crystal  symmetry  system  functional  remark  A_iso(¹⁰³Rh) [MHz]  anisotropic ¹⁰³Rh hyperfine constant b (A∥ = a + 2b) [MHz]
ordered Hf0.5Zr0.5O2  #7  rhodium substitutional on hafnium (Rh_{Hf}), polar orthorhombic phase, Hf and Zr in alternate (001) planes, charge 0, spin 1/2, about C1 symmetry, nucleus: Rh with 6 O at 1.94 to 2.09 Å, part of the defect and with the most spin  PBEsol on HSE06 geometries  transition-metal guests' couplings missed their lab check; the orbital term is left out, and may be large  23.0  21.3